## CaRh2P2 [No. 139]
r2SCAN meta-GGA results
phonon-limited resistivity at 300 K along the best direction: 36.47 μΩ cm

## Pt2CuIn [No. 123]
r2SCAN meta-GGA results
phonon-limited resistivity at 300 K along the best direction: 5.39 μΩ cm
ratio of the highest to the lowest resistivity by direction: 1.68
phonon-limited resistivity at 77 K by Ziman's formula in r2SCAN: 1.47 μΩ cm
rise of the phonon-limited resistivity with temperature at 300 K in r2SCAN: 0.35 % per K
Drude lifetime of the electrons at 300 K in r2SCAN: 24.4 fs
plasma energy in r2SCAN: 5.21 eV

## NiPtInSb [No. 156]
r2SCAN meta-GGA results
phonon-limited resistivity at 300 K along the best direction: 8.20 μΩ cm

## SrCaN [No. 160]
r2SCAN meta-GGA results
phonon-limited resistivity at 300 K along the best direction: 6.68 μΩ cm
ratio of the highest to the lowest resistivity by direction: 18.23
phonon-limited resistivity at 77 K by Ziman's formula in r2SCAN: 1.11 μΩ cm
rise of the phonon-limited resistivity with temperature at 300 K in r2SCAN: 0.40 % per K
Drude lifetime of the electrons at 300 K in r2SCAN: 68.1 fs
plasma energy in r2SCAN: 2.72 eV

## Ba2P [No. 166]
r2SCAN meta-GGA results
phonon-limited resistivity at 300 K along the best direction: 12.55 μΩ cm
ratio of the highest to the lowest resistivity by direction: 10.19
phonon-limited resistivity at 77 K by Ziman's formula in r2SCAN: 3.43 μΩ cm
rise of the phonon-limited resistivity with temperature at 300 K in r2SCAN: 0.351 % per K
Drude lifetime of the electrons at 300 K in r2SCAN: 72.0 fs
plasma energy in r2SCAN: 1.95 eV

## Li2AuSn2 [No. 141]
DFT (PBEsol) results
phonon-limited resistivity at 300 K along the best direction: 15.65 μΩ cm
ratio of the highest to the lowest resistivity by direction: 1.41
phonon-limited resistivity at 77 K by Ziman's formula: 3.10 μΩ cm
rise of the phonon-limited resistivity with temperature at 300 K: 0.36 % per K
Drude lifetime of the electrons at 300 K: 12.1 fs
plasma energy in PBEsol: 4.82 eV

## MgNbNi2Sb2 [No. 115]
DFT (PBEsol) results
phonon-limited resistivity at 300 K along the best direction: 46.12 μΩ cm
ratio of the highest to the lowest resistivity by direction: 1.02
phonon-limited resistivity at 77 K by Ziman's formula: 7.07 μΩ cm
rise of the phonon-limited resistivity with temperature at 300 K: 0.36 % per K
Drude lifetime of the electrons at 300 K: 11.4 fs
plasma energy in PBEsol: 3.04 eV

## ScNi2Ga [No. 225]
DFT (PBEsol) results
phonon-limited resistivity at 300 K along the best direction: 18.86 μΩ cm
ratio of the highest to the lowest resistivity by direction: 1.00
phonon-limited resistivity at 77 K by Ziman's formula: 3.56 μΩ cm
rise of the phonon-limited resistivity with temperature at 300 K: 0.35 % per K
Drude lifetime of the electrons at 300 K: 9.1 fs
plasma energy in PBEsol: 5.35 eV

## LaCu2Si2 [I4/mmm]
r2SCAN meta-GGA results
phonon-limited resistivity at 300 K along the best direction: 12.30 μΩ cm
ratio of the highest to the lowest resistivity by direction: 1.08
phonon-limited resistivity at 77 K by Ziman's formula in r2SCAN: 1.84 μΩ cm
rise of the phonon-limited resistivity with temperature at 300 K in r2SCAN: 0.38 % per K
Drude lifetime of the electrons at 300 K in r2SCAN: 15.0 fs
plasma energy in r2SCAN: 5.03 eV

## SnP [I4mm]
r2SCAN meta-GGA results
phonon-limited resistivity at 300 K along the best direction: 6.07 μΩ cm

## Li2IrGa [No. 216]
DFT (PBEsol) results
phonon-limited resistivity at 300 K along the best direction: 6.75 μΩ cm
ratio of the highest to the lowest resistivity by direction: 1.00
resistivity at 300 K of a square wire 8 nm wide: 21.3 μΩ cm

## Be2ZnP2 [No. 164]
DFT (PBEsol) results
phonon-limited resistivity at 300 K along the best direction: 32.73 μΩ cm
ratio of the highest to the lowest resistivity by direction: 1.20
phonon-limited resistivity at 77 K by Ziman's formula: 4.27 μΩ cm
rise of the phonon-limited resistivity with temperature at 300 K: 0.41 % per K
Drude lifetime of the electrons at 300 K: 13.3 fs
plasma energy in PBEsol: 3.26 eV

## Sc3Ru3SiAs2 [P-62m]
r2SCAN meta-GGA results
phonon-limited resistivity at 300 K along the best direction: 7.20 μΩ cm
ratio of the highest to the lowest resistivity by direction: 35.58
phonon-limited resistivity at 77 K by Ziman's formula in r2SCAN: 3.44 μΩ cm
rise of the phonon-limited resistivity with temperature at 300 K in r2SCAN: 0.364 % per K
Drude lifetime of the electrons at 300 K in r2SCAN: 17.3 fs
plasma energy in r2SCAN: 3.72 eV

## LuZrTcZn [No. 99]
DFT (PBEsol) results
phonon-limited resistivity at 300 K along the best direction: 21.59 μΩ cm
ratio of the highest to the lowest resistivity by direction: 1.11
phonon-limited resistivity at 77 K by Ziman's formula: 3.92 μΩ cm
rise of the phonon-limited resistivity with temperature at 300 K: 0.35 % per K
Drude lifetime of the electrons at 300 K: 9.7 fs
plasma energy in PBEsol: 4.74 eV

## Mg3In2B2 [No. 187]
DFT (PBEsol) results
phonon-limited resistivity at 300 K along the best direction: 7.59 μΩ cm
ratio of the highest to the lowest resistivity by direction: 2.24
phonon-limited resistivity at 77 K by Ziman's formula: 1.71 μΩ cm
rise of the phonon-limited resistivity with temperature at 300 K: 0.37 % per K
Drude lifetime of the electrons at 300 K: 11.0 fs
plasma energy in PBEsol: 6.92 eV

## Rh2CdIn [No. 225]
DFT (PBEsol) results
phonon-limited resistivity at 300 K along the best direction: 3.65 μΩ cm
ratio of the highest to the lowest resistivity by direction: 1.00
phonon-limited resistivity at 77 K by Ziman's formula: 0.65 μΩ cm
rise of the phonon-limited resistivity with temperature at 300 K: 0.353 % per K
Drude lifetime of the electrons at 300 K: 49.4 fs
plasma energy in PBEsol: 5.21 eV

## NaNiCuP2 [No. 119]
DFT (PBEsol) results
phonon-limited resistivity at 300 K along the best direction: 10.36 μΩ cm
ratio of the highest to the lowest resistivity by direction: 1.53
phonon-limited resistivity at 77 K by Ziman's formula: 1.73 μΩ cm
rise of the phonon-limited resistivity with temperature at 300 K: 0.386 % per K
Drude lifetime of the electrons at 300 K: 16.7 fs
plasma energy in PBEsol: 4.66 eV

## Cu3Se2S [No. 38]
DFT (PBEsol) results
phonon-limited resistivity at 300 K along the best direction: 17.45 μΩ cm
ratio of the highest to the lowest resistivity by direction: 6.89
phonon-limited resistivity at 77 K by Ziman's formula: 5.35 μΩ cm
rise of the phonon-limited resistivity with temperature at 300 K: 0.36 % per K
Drude lifetime of the electrons at 300 K: 17.1 fs
plasma energy in PBEsol: 3.17 eV

## HfCd [No. 129]
DFT (PBEsol) results
phonon-limited resistivity at 300 K along the best direction: 20.62 μΩ cm
ratio of the highest to the lowest resistivity by direction: 1.37
phonon-limited resistivity at 77 K by Ziman's formula: 4.47 μΩ cm
rise of the phonon-limited resistivity with temperature at 300 K: 0.35 % per K
Drude lifetime of the electrons at 300 K: 9.7 fs
plasma energy in PBEsol: 4.73 eV

## TiPd3 [I4/mmm]
r2SCAN meta-GGA results
phonon-limited resistivity at 300 K along the best direction: 8.43 μΩ cm
ratio of the highest to the lowest resistivity by direction: 4.21
phonon-limited resistivity at 77 K by Ziman's formula in r2SCAN: 1.60 μΩ cm
rise of the phonon-limited resistivity with temperature at 300 K in r2SCAN: 0.366 % per K
Drude lifetime of the electrons at 300 K in r2SCAN: 38.9 fs
plasma energy in r2SCAN: 3.34 eV

## KBa3Ge4 [No. 25]
DFT (PBEsol) results
phonon-limited resistivity at 300 K along the best direction: 54.17 μΩ cm
ratio of the highest to the lowest resistivity by direction: 136.03
phonon-limited resistivity at 77 K by Ziman's formula: 22.06 μΩ cm
rise of the phonon-limited resistivity with temperature at 300 K: 0.35 % per K
Drude lifetime of the electrons at 300 K: 10.1 fs
plasma energy in PBEsol: 2.12 eV

## TlCu4S3 [No. 123]
r2SCAN meta-GGA results
phonon-limited resistivity at 300 K along the best direction: 70.44 μΩ cm

## TiCo2Be [No. 225]
DFT (PBEsol) results
phonon-limited resistivity at 300 K along the best direction: 11.64 μΩ cm
ratio of the highest to the lowest resistivity by direction: 1.00
phonon-limited resistivity at 77 K by Ziman's formula: 1.16 μΩ cm
rise of the phonon-limited resistivity with temperature at 300 K: 0.414 % per K
Drude lifetime of the electrons at 300 K: 104.8 fs
plasma energy in PBEsol: 2.00 eV

## Li2PdF [No. 166]
DFT (PBEsol) results
phonon-limited resistivity at 300 K along the best direction: 3.98 μΩ cm
ratio of the highest to the lowest resistivity by direction: 46.17
phonon-limited resistivity at 77 K by Ziman's formula: 0.89 μΩ cm
rise of the phonon-limited resistivity with temperature at 300 K: 0.37 % per K
Drude lifetime of the electrons at 300 K: 34.5 fs
plasma energy in PBEsol: 4.90 eV